DFT results

With rev-vdW-DF2, we obtain for the HCOOH* + O* → HCOO* + OH* step on the (10-11) surface of Ru (remark: this method missed its lab check) a barrier height from the separately adsorbed reactants of 0.16 eV.
With RPBE//rev-vdW-DF2, we obtain for the reaction MoO(CH3)Cl3* + H* → MoOCl3* + CH4* on Mo(111) (remark: only an estimate, as no saddle converged; a reactant or product has no intact minimum; further bonds break past the saddle) a barrier height from the separately adsorbed reactants of 0.53 eV.